Formula  Space group  Case  Method  Result
ZnN6  C2, no. 5  uniaxial [100] strain of +3%, laterally clamped  r2SCAN meta-GGA  E_strain 1.458 meV/atom; uniaxial stress (+ tensile, − compressive) 1.084 GPa
PbSr3S4  P4/mmm, no. 123  in the BaSr3S4 lattice  DD-r²SCANH  calculated energy gap 2.56 eV
CuIr3  Cmmm, no. 65  -2.4% strain applied along the [100] axis  LDA+SOC  density of electronic states g(E) within roughly 0.2 eV on either side of the Fermi level 1.330 states/eV per atom; Fermi velocity averaged over the Fermi surface 3.142 10⁵ m/s
ScTiP2  R-3m, no. 166  under 10 GPa pressure  DFT (PBEsol)  density of electronic states g(E) within roughly 0.2 eV on either side of the Fermi level 0.457 states/eV per atom; Fermi velocity averaged over the Fermi surface 4.811 10⁵ m/s